Simulation summary

aqueous [TiO(C2H4O2)(H2O)4]²⁺ (distorted octahedral, singlet, ligand bound by 1 carboxyl O, protonated at carboxyl O; ligand, in any protonation state: acetate) was studied in ωB97M-V/SMD//B3LYP-D4 with no outer waters, where its q_IAO(Ti) equals 1.46 e, its intrinsic atomic orbital charge on the acetate ligand equals 0.16 e, its average IAO charge per water ligand equals 0.23 e, its oxo oxygen partial charge from intrinsic atomic orbital analysis equals -0.53 e and its intrinsic atomic orbital (IAO) charge of the most positive hydrogen equals 0.460 e.
Within PBE0-D3(BJ)//ωB97X-D3(BJ), the gas-phase dissociation Ru(CO)3(tBu-dad) → Ru(CO)3 + tBu-dad (tBu-dad: 1,4-di-tert-butyl-1,4-diazabutadiene) (remark: not checked against measurements) is found to have a bond dissociation energy at 0 K of 2.74 eV.
Within r²SCAN, Mg-doped wurtzite BeO with Mg on 50% of cation sites (cell and ions relaxed to zero stress, single Be₂₄Mg₂₄O₄₈ SQS cell) (remark: not checked against measurements) is found to have a static dielectric tensor component ε11 = ε22 at constant strain (3 ∥ c) of 7.55, a c-axis static dielectric constant, strain-clamped of 10.01, an ε∞ (E ⊥ c) of 2.89 and an electronic contribution-only relative permittivity ε∞,33, 3 ∥ c of 2.93.
Within PBEsol on r²SCAN geometries, one impact of a neutral 50 eV Ar atom on monoclinic HfO₂(-111) after fluorination to a coverage of 18.3 F/nm² (incident along the normal, aimed at a point 0.1 Å from the middle of the widest gap between the top atoms, on a line that passes 1.73 Å from F 1.0 Å above the top and 1.85 Å from F 0.3 Å above the top, slab at 0 K) (remark: not checked against measurements; a longer run might end differently; one trajectory, not a mean; too near zero to tell its sign) is found to have an energy of the relaxed post-impact slab and all outgoing species at rest, relative to the initial slab plus the isolated projectile of 0.05 eV.
RuO₄ on the Si(100)-(2×1):H surface, one H on every dimer atom (molecular adsorption, coverage 0.85 nm⁻²) was studied in r²SCAN+rVV10 (remark: the gap nearly closes, so it's sensitive to the cell and method; at best metastable, as a reacted form is lower in r2SCAN+rVV10; a bond of the surface opens), where its E_def,surf equals 2.10 eV, its ΔE_def of the adsorbate equals 3.22 eV, its E_int between the deformed adsorbate and surface equals -8.64 eV, its nonlocal correlation contribution to the adsorption energy (dispersion) equals -0.28 eV, its adsorption-induced change in zero-point energy equals 0.02 eV and its highest harmonic ν̃ of the adsorbate equals 978 cm⁻¹.
Within PBEsol on r²SCAN geometries, Au on N's site in Ta2N in P-31m (the lowest of the inequivalent sites) (remark: not checked against measurements) is found to have a dissolution energy of Au with bulk Au and N₂ as reference states of 9.09 eV.
An O atom (bonded to 1 Ga and 2 Zn; 2.77 Å from the defect) at an O vacancy (charge 0; the missing O was bonded to 1 In, 1 Ga and 2 Zn; nearest metals Ga at 1.7 Å, Zn at 1.7 Å, In at 1.8 Å, Zn at 2.3 Å and In at 3.4 Å) in a-InGaZnO (In:Ga:Zn = 1:1:2) was studied in LAK on r²SCAN geometries (remark: such values missed their lab check; a learned potential made the glass), where its ¹⁷O quadrupole coupling C_Q (eQV_zz/h) equals 3.61 MHz.
Within LAK on r²SCAN geometries, an O atom (bonded to 4 In at 2.08 to 2.34 Å) in underdense amorphous InGaZnO₄ of density 5.53 g/cm³ (defect-free, melt-quenched sample 1) (remark: such values missed their lab check; a learned potential made the glass) is found to have a ¹⁷O quadrupole coupling C_Q (eQV_zz/h) of 2.13 MHz.